Computed values

We ran HSE06 on a nearest-neighbor Va_O–Ca_Hf pair in monoclinic hafnium oxide in P21/c, No. 14 (remark: shallow levels aren't counted) and found that its min. stable charge state is -2 e.